Simulation summary

Calculations on Bi2Cs3 in C2/c with r2SCAN+rVV10 yield a site moments (Bi) of 0.15 μB.